Simulation summary

| crystal | space group | functional | result |
|---|---|---|---|
| Ca8Mg2In | Imm2 | DFT-r2SCAN | average atomic basin volume of calcium from Bader analysis 21.2 Å³; average atomic basin volume of magnesium from Bader analysis 77.9 Å³; average atomic basin volume of indium from Bader analysis 71.8 Å³ |
| hexagonal AcNi3Cu2 | P6/mmm, hexagonal | DFT-r2SCAN | average atomic basin volume of actinium from Bader analysis 22.1 Å³; average atomic basin volume of nickel from Bader analysis 14.1 Å³; average atomic basin volume of copper from Bader analysis 13.0 Å³ |
| monoclinic C4H12AgNS5 | Cc, monoclinic | r2SCAN+rVV10 | average atomic basin volume of silver from Bader analysis 21.0 Å³; average atomic basin volume of carbon from Bader analysis 9.3 Å³; average atomic basin volume of nitrogen from Bader analysis 7.3 Å³; average atomic basin volume of hydrogen from Bader analysis 6.0 Å³; average atomic basin volume of sulfur from Bader analysis 27.0 Å³ |
| triclinic CuP4S3Br | P-1, triclinic | r2SCAN+rVV10 | average atomic basin volume of copper from Bader analysis 14.5 Å³; average atomic basin volume of phosphorus from Bader analysis 19.3 Å³; average atomic basin volume of sulfur from Bader analysis 28.1 Å³; average atomic basin volume of bromine from Bader analysis 32.1 Å³ |
| monoclinic Hg5Tl2Te | Cm, monoclinic | DFT-r2SCAN | average atomic basin volume of mercury from Bader analysis 29.6 Å³; average atomic basin volume of thallium from Bader analysis 29.6 Å³; average atomic basin volume of tellurium from Bader analysis 38.0 Å³ |
| monoclinic Ca4Ni3C5 | C2/m, monoclinic | DFT-r2SCAN | average atomic basin volume of calcium from Bader analysis 13.7 Å³; average atomic basin volume of nickel from Bader analysis 18.8 Å³; average atomic basin volume of carbon from Bader analysis 14.9 Å³ |
| cubic Hf3NbO | Pm-3m, cubic | DFT-r2SCAN | average atomic basin volume of hafnium from Bader analysis 17.5 Å³; average atomic basin volume of niobium from Bader analysis 25.5 Å³; average atomic basin volume of oxygen from Bader analysis 9.7 Å³ |
| orthorhombic CrNi5Rh2 | Pbam, orthorhombic | DFT-r2SCAN | average atomic basin volume of chromium from Bader analysis 9.6 Å³; average atomic basin volume of nickel from Bader analysis 10.9 Å³; average atomic basin volume of rhodium from Bader analysis 15.0 Å³ |
| tetragonal La4YPd15 | P4/mmm, tetragonal | DFT-r2SCAN | average atomic basin volume of lanthanum from Bader analysis 18.0 Å³; average atomic basin volume of yttrium from Bader analysis 13.4 Å³; average atomic basin volume of palladium from Bader analysis 18.6 Å³ |
| Na4Ca2TiAs4 | Cc | r2SCAN+rVV10 | average atomic basin volume of sodium from Bader analysis 10.8 Å³; average atomic basin volume of calcium from Bader analysis 15.2 Å³; average atomic basin volume of titanium from Bader analysis 11.5 Å³; average atomic basin volume of arsenic from Bader analysis 47.6 Å³ |
| tetragonal Fe2CoPdPt4 | P4mm, tetragonal | DFT-r2SCAN | average atomic basin volume of iron from Bader analysis 9.9 Å³; average atomic basin volume of cobalt from Bader analysis 9.9 Å³; average atomic basin volume of palladium from Bader analysis 14.3 Å³; average atomic basin volume of platinum from Bader analysis 17.1 Å³ |
| orthorhombic Ru6Al5As | Immm, orthorhombic | DFT-r2SCAN | average atomic basin volume of ruthenium from Bader analysis 20.2 Å³; average atomic basin volume of aluminum from Bader analysis 4.9 Å³; average atomic basin volume of arsenic from Bader analysis 13.3 Å³ |
| tetragonal CrPt2Cu | P4/mmm, tetragonal | DFT-r2SCAN | average atomic basin volume of chromium from Bader analysis 9.7 Å³; average atomic basin volume of platinum from Bader analysis 17.8 Å³; average atomic basin volume of copper from Bader analysis 10.6 Å³ |
| trigonal KPbYCl6 | P-31c, trigonal | r2SCAN+rVV10 | average atomic basin volume of potassium from Bader analysis 21.8 Å³; average atomic basin volume of lead from Bader analysis 24.5 Å³; average atomic basin volume of yttrium from Bader analysis 13.9 Å³; average atomic basin volume of chlorine from Bader analysis 36.2 Å³ |
| hexagonal LiAuSn | P6_3/mmc, hexagonal | DFT-r2SCAN | average atomic basin volume of lithium from Bader analysis 3.9 Å³; average atomic basin volume of gold from Bader analysis 29.5 Å³; average atomic basin volume of tin from Bader analysis 24.5 Å³ |
| VAgAl2 | P4/mmm | DFT-r2SCAN | average atomic basin volume of vanadium from Bader analysis 13.3 Å³; average atomic basin volume of silver from Bader analysis 19.4 Å³; average atomic basin volume of aluminum from Bader analysis 14.1 Å³ |
| monoclinic BiBO3 (bismuth orthoborate) | P2/c, monoclinic | DFT-r2SCAN | average atomic basin volume of bismuth from Bader analysis 18.5 Å³; average atomic basin volume of boron from Bader analysis 1.6 Å³; average atomic basin volume of oxygen from Bader analysis 14.9 Å³ |
| monoclinic Tb8Rh5C12 | C2/m, monoclinic | DFT-r2SCAN | average atomic basin volume of terbium from Bader analysis 15.5 Å³; average atomic basin volume of rhodium from Bader analysis 20.2 Å³; average atomic basin volume of carbon from Bader analysis 11.9 Å³ |
| tetragonal Nb2WB2 | P4/mbm, tetragonal | DFT-r2SCAN | average atomic basin volume of niobium from Bader analysis 12.2 Å³; average atomic basin volume of tungsten from Bader analysis 16.1 Å³; average atomic basin volume of boron from Bader analysis 10.4 Å³ |
| tetragonal TiPd3In2 | P4/mmm, tetragonal | DFT-r2SCAN | average atomic basin volume of titanium from Bader analysis 9.8 Å³; average atomic basin volume of palladium from Bader analysis 19.2 Å³; average atomic basin volume of indium from Bader analysis 17.0 Å³ |
| orthorhombic CeCoSi2 | Cmcm, orthorhombic | DFT-r2SCAN | average atomic basin volume of cerium from Bader analysis 18.9 Å³; average atomic basin volume of cobalt from Bader analysis 14.2 Å³; average atomic basin volume of silicon from Bader analysis 16.6 Å³ |
| rhombohedral K3PbNp3S8 | R-3m, rhombohedral | r2SCAN+rVV10 | average atomic basin volume of potassium from Bader analysis 21.7 Å³; average atomic basin volume of lead from Bader analysis 24.2 Å³; average atomic basin volume of neptunium from Bader analysis 20.0 Å³; average atomic basin volume of sulfur from Bader analysis 33.4 Å³ |
| Rb2S2O3·H2O | C2/m | DFT-r2SCAN | average atomic basin volume of rubidium from Bader analysis 25.8 Å³; average atomic basin volume of hydrogen from Bader analysis 2.7 Å³; average atomic basin volume of sulfur from Bader analysis 18.9 Å³; average atomic basin volume of oxygen from Bader analysis 17.5 Å³ |
| triclinic TlSr2OsO6 | P1, triclinic | DFT-r2SCAN | average atomic basin volume of thallium from Bader analysis 24.4 Å³; average atomic basin volume of strontium from Bader analysis 16.9 Å³; average atomic basin volume of osmium from Bader analysis 9.6 Å³; average atomic basin volume of oxygen from Bader analysis 14.2 Å³ |